Calculated properties

SiC (P63mc), B on Si's site at the Si core of the basal 90° Shockley partial, 4H polytype, Burgers vector 1/3⟨1-100⟩, line along ⟨11-20⟩, glide plane (0001), core structure: glide set, with the double-period reconstruction, one defect per 12.3 Å of line by DFT-r2SCAN (remark: this method missed its lab check in Si) => binding energy to the dislocation (positive if they attract, Fermi level at mid-gap, charge +1 at the core and -1 in the bulk) 0.80 eV, binding energy to the dislocation (positive if they attract, charge 0) 1.94 eV, binding energy to the dislocation (positive if they attract, charge -1) 0.61 eV
Mo (Im-3m), Ru solute substituting for Mo at the screw dislocation with Burgers vector 1/2⟨111⟩, Burgers vector 1/2⟨111⟩, line along ⟨111⟩, one defect per 8.1 Å of line by DFT-PBEsol (remark: the same calculation in r2SCAN missed its lab check in other metals) => binding energy to the dislocation (positive if they attract) 0.58 eV
Si (Fd-3m), Ti on Si's site at the Lomer edge dislocation, Burgers vector 1/2⟨110⟩, line along ⟨110⟩, glide plane (001), core structure: 5/7 ring, one defect per 15.4 Å of line by HSE06 on r²SCAN geometries (remark: the same calculation in r2SCAN missed its lab check; the crystal between the cell's cores is strongly sheared) => binding energy to the dislocation (positive if they attract, charge 0) 1.29 eV
GaN (P63mc), O on N's site at the threading screw (c-type) dislocation, Burgers vector [0001], line along [0001], lowest core structure found, one defect per 10.4 Å of line by DFT-r2SCAN (remark: this method missed its lab check in Si) => binding energy to the dislocation (positive if they attract, Fermi level 1.02 eV above the valence band) 1.17 eV, binding energy to the dislocation (positive if they attract, Fermi level 2.25 eV above the valence band) 2.02 eV
GaAs (F-43m), interstitial hydrogen at the 90° Shockley partial with an arsenic core, Burgers vector 1/6⟨112⟩, line along ⟨110⟩, glide plane (111), core structure: glide set, with the double-period reconstruction, one defect per 16.0 Å of line by HSE06 on r²SCAN geometries (remark: the same calculation in r2SCAN missed its lab check in Si; includes the potential of a charged line, which depends on the cell) => binding energy to the dislocation (positive if they attract, Fermi level at mid-gap, charge -1 at the core and +1 in the bulk) 1.26 eV, binding energy to the dislocation (positive if they attract, charge -1) 1.73 eV
W (Im-3m), H on an interstitial site at the 90° (edge) 1/2⟨111⟩ dislocation, Burgers vector 1/2⟨111⟩, line along ⟨112⟩, glide plane (110), one defect per 7.7 Å of line by DFT-PBEsol (remark: the same calculation in r2SCAN missed its lab check) => binding energy to the dislocation (positive if they attract) 0.89 eV
Au (Fm-3m), Nb on Au's site at the 1/2⟨110⟩ 60° dislocation, Burgers vector 1/2⟨110⟩, line along ⟨110⟩, glide plane (111), one defect per 8.7 Å of line by r²SCAN on PBEsol geometries (remark: this method missed its lab check in other metals; only the best place tried, as it's hardly bound or is repelled) => binding energy to the dislocation (positive if they attract) -0.07 eV
AlN (P6$_{3}$mc), magnesium on the aluminum sublattice at a threading edge dislocation with b = 1/3⟨11-20⟩, Burgers vector 1/3⟨11-20⟩, line along [0001], glide plane (1-100), core structure: 4 ring, one defect per 10.0 Å of line by DFT-r2SCAN (remark: this method missed its lab check in Si; the clean core has a lower form, which was corrected for) => binding energy to the dislocation (positive if they attract, Fermi level 0.56 eV above the valence band) 1.95 eV, binding energy to the dislocation (positive if they attract, Fermi level 3.09 eV above the valence band) 1.60 eV